With a learned potential, on a structure that the potential relaxed and DFT didn't, we obtain for BaBi8Te (R3m) a volume of the MLFF-optimized structure without DFT optimization of 36.71 Å3/atom, an E$_{f}$ (MLIP energy and geometry, not DFT-relaxed) of -0.256 eV per atom and an energy relative to competing phases from a machine-learning potential, on a geometry optimized with the potential but not with DFT of 163 meV/atom. Calculations on KBCN (Cc) with DFT-r2SCAN yield a volume per atom of 18 Å3/atom. Calculations on Ta$_{2}$O$_{5}$ (C2) with DFT-r2SCAN yield a magnetization M of 0.0 μB per atom. Calculations on ZrBr$_{4}$ (Cmmm) with r2SCAN+rVV10 yield a magnetization M of 0.0 μB per atom.